With PBEsol, we obtain for the band of the scissor of SiH2 bonded to Cl and Si (one mode per cell) at the reacting site after the step SiH2Cl2(g) → SiH2Cl* + Cl* (at an adatom and the nearest rest atom (bare Si and bare Si)) on clean Si(111)-2×2 with adatoms (A_cell = 1.5 nm²) (remark: not checked against measurements; the product may have lower forms; rough, from few k-points) an infrared band strength per cell, summed over the two in-plane axes of 62 km/mol. With PBEsol, we obtain for the band of the O-H stretch of hydrogen-bonded OH bonded to Si (one mode per cell) at the reacting site after the step O-H* + O-SiMe2(NMe2)* → (O)2SiMe2* + HNMe2 (earlier: SiMe2(NMe2)2 binds at O-H and loses NMe2 as HNMe2) on amorphous SiO2 with a surface OH density of 4.1 nm⁻² (A_cell = 1.5 nm²) (remark: not checked against measurements; one small patch, and a learned potential made the glass; the product may have lower forms; rough, from few k-points) an infrared band strength per cell, summed over the two in-plane axes of 1700 km/mol.